{"compound": "monoclinic La8PtAg2", "space_group": "C2/m, No. 12", "method": "r²SCAN", "CIE L*": 86, "CIELAB a*": -2, "b*": 5, "metric chroma C*ab": 6}
{"compound": "rhombohedral As8Se3", "space_group": "R-3m, No. 166", "method": "r2SCAN+rVV10", "CIE L*": 81, "CIELAB a*": -1, "b*": -3, "metric chroma C*ab": 3}
{"compound": "orthorhombic ordered LaTe0.2S0.8", "space_group": "Immm, No. 71", "method": "r2SCAN+rVV10", "CIE L*": 57, "CIELAB a*": 23, "b*": 12, "metric chroma C*ab": 26}
{"compound": "orthorhombic LuNiSi3", "space_group": "Cmmm, No. 65", "method": "r²SCAN", "CIE L*": 76, "CIELAB a*": 0.00, "b*": 0.00, "metric chroma C*ab": 0.00}
{"compound": "HfPd", "space_group": "Pm-3m", "method": "r²SCAN", "CIE L*": 82, "CIELAB a*": -8, "b*": 34, "metric chroma C*ab": 35}
{"compound": "cubic SrMo4O12", "space_group": "Im-3m, No. 229", "method": "r2SCAN+U", "CIE L*": 38, "CIELAB a*": -3, "b*": -29, "metric chroma C*ab": 29}
{"compound": "tetragonal ZrRhPdAl", "space_group": "I-4m2, No. 119", "method": "r²SCAN", "CIE L*": 77, "CIELAB a*": -2, "b*": 5, "metric chroma C*ab": 5}
{"compound": "hexagonal Nb3SnB2", "space_group": "P6_3/mmc, No. 194", "method": "r²SCAN", "CIE L*": 76, "CIELAB a*": -2, "b*": 3, "metric chroma C*ab": 3}